First-principles data

Ba2RhPd3As4 (P-4m2) by DFT-r2SCAN => lightness (L*) 71, redness (a*) 1, b* 17, chroma (C*ab) 17
Au₂Y₇Se₂ (Imm2, no. 44) by DFT-r2SCAN => ΔEf -1.09 eV per atom
PaSc₂Rb₃Te₆ (C2/m, no. 12) by r2SCAN+rVV10 => shortest Sc–Te distance 2.98 Å, shortest Pa–Te distance 3.11 Å, shortest Rb–Te distance 3.53 Å
RbVO₂(SeO₄)·3H₂O (P2₁, no. 4) by DFT-r2SCAN => E(VB) − E(VB−1) 0.00 eV